We ran WC on AgLuF4 (P4/mmm) and found that its mean atomic volume is 14 Å³/atom.
We ran PBEsol on Sn2In (Pnnm) and found that its mean atomic volume is 29 Å³/atom.